First-principles data

| compound | symmetry | method | result |
|---|---|---|---|
| NbRu5Al4 | P4/mmm | PBEsol | atomic volume 13.7 Å^3/atom |
| TaWMo₂ | #123 | OFR2 | density of states within about 0.4 eV of the Fermi energy 0.477 states/eV per atom |